Simulation summary

Within DFT-PBEsol, a Cl$_{Br}$ (q = 0) center in Na$_{3}$Cl$_{2}$Br (P-6m2) (periodic cell with 24 atoms) is found to have a calculated largest energy gap near the Fermi level of 4.054 eV and a calculated energy gap between occupied and unoccupied states of 4.054 eV. Within HSE06@PBE, a V$_{Hf}$ (q = 0) center (site 1 of 2) in Hf$_{3}$SnS$_{8}$ (P-3m1) (periodic cell with 36 atoms) is found to have a calculated largest energy gap near the Fermi level of 1.703 eV and a calculated energy gap between occupied and unoccupied states of 1.703 eV. KLiAgI$_{3}$ (Pmm2) was studied in DFT (LDA), where its calculated largest energy gap near the Fermi level equals 2.613 eV and its calculated energy gap between occupied and unoccupied states equals 2.613 eV. Within DFT (LDA), ScBiAl$_{2}$O$_{6}$ (R3) is found to have a calculated largest energy gap near the Fermi level of 2.882 eV and a calculated energy gap between occupied and unoccupied states of 2.882 eV. Within HSE06@PBE, HfSiO4 (F-43m) is found to have a calculated largest energy gap near the Fermi level of 6.433 eV and a calculated energy gap between occupied and unoccupied states of 6.433 eV. In experiments on HfSiO4 (amorphous), the band gap is 6.0 eV. Within DFT-PBE, CdHgTe$_{2}$ (P1) is found to have a calculated largest energy gap near the Fermi level of 0.345 eV and a calculated energy gap between occupied and unoccupied states of 0.345 eV. Within DFT-PBE, SnGeO$_{4}$ (P2$_{1}$/c) is found to have a calculated largest energy gap near the Fermi level of 0.788 eV and a calculated energy gap between occupied and unoccupied states of 0.788 eV. Al$_{3}$As$_{2}$Sb (P3m1) was studied in WC, where its calculated largest energy gap near the Fermi level equals 0.734 eV and its calculated energy gap between occupied and unoccupied states equals 0.734 eV.